{"compound": "γ-lithium metaaluminate", "system": "(001) slab, 9.4 Å thick film", "method": "DFT (PBEsol)", "electron affinity [eV]": 2.53}
{"compound": "β-Ga2O3", "space_group": "C2/m", "system": "(100) surface, 11.9 Å film", "method": "r2SCAN meta-GGA", "remark": "doubtful: it includes the strain energy of another functional's geometry", "surface energy [J/m²]": 0.71}
{"compound": "Sc2Ta2GaAs", "space_group": "F222", "system": "neutral Sc-on-Ga antisite, 36-atom supercell", "method": "DFT (PBE)", "density of states within about 0.4 eV of the Fermi level [states/eV per atom]": 0.534}
{"compound": "Mg2CdZnO4", "space_group": "R3m", "method": "DFT (PBE)", "elastic Debye temperature [K]": 534.1}
{"compound": "Ga2SSe", "space_group": "P-6m2", "method": "r2SCAN+D3(BJ)", "elastic constant C44 [GPa]": 9.15, "Poisson's ratio (Hill average)": 0.242}
{"compound": "HfNbSe4", "space_group": "P2/m", "system": "two-dimensional crystal, 1 monolayer", "method": "PBE+D3(BJ)", "density of states within about 0.2 eV of the Fermi level [states/eV per atom]": 0.435}
{"compound": "TaWSe2Te2", "space_group": "P3m1", "method": "PBE+D3(BJ)", "density of states within about 0.4 eV of the Fermi level [states/eV per atom]": 0.436}
{"compound": "Ge2Bi2Se5", "space_group": "P-3m1", "system": "two-dimensional crystal, 2L", "method": "DFT-LDA", "electron affinity [eV]": 5.12}
{"compound": "TiVO4", "space_group": "Pc", "system": "(010) slab, 9.1 Å thick film", "method": "r2SCAN meta-GGA", "net moment [μB per atom]": 0.17}
{"compound": "In2GaP3", "space_group": "Imm2", "system": "(010) slab, 6.1 Å thick film", "method": "PET-OMAD-S (machine-learned potential)", "surface energy [J/m²]": 0.79}
{"compound": "La5YO9", "space_group": "P3m1", "method": "DFT (PBE)", "lattice constant a [Å]": 3.904, "lattice constant c [Å]": 18.42}
{"compound": "HgZnO2", "space_group": "P3m1", "system": "(11-20) slab, 5.1 Å thick film", "method": "PET-OMAD-S (machine-learned potential)", "surface energy [J/m²]": 0.46}
{"compound": "zinc-blende BP", "space_group": "F-43m", "system": "(110) surface, 9.6 Å film", "method": "HSE06 hybrid DFT", "electron affinity [eV]": 4.76}
{"compound": "orthorhombic platinum silicide", "space_group": "Pnma", "system": "(001) slab, 11.8 Å thick film", "method": "DFT (PBEsol)", "surface energy [J/m²]": 1.72}
{"compound": "Pb2SnSiO6", "space_group": "R-3", "method": "PW91", "mean electron mass [electron masses]": 0.34}
{"compound": "hafnium monocarbide", "system": "(001) surface slab, with a thickness of about 9 Å", "method": "DFT (PBEsol)", "work function [eV]": 4.06}